Calculated properties

[RPBE//rev-vdW-DF2] the reaction CH3OH* → CH3* + OH* on Mo(111) (remark: not checked against measurements): reaction energy for separately adsorbed reactants and products = -1.29 eV
[optB88-vdW//rev-vdW-DF2] elementary step CNH2* + * → CNH* + H* on Ru(10-11) (remark: not checked against measurements): reaction energy for separately adsorbed reactants and products = -0.16 eV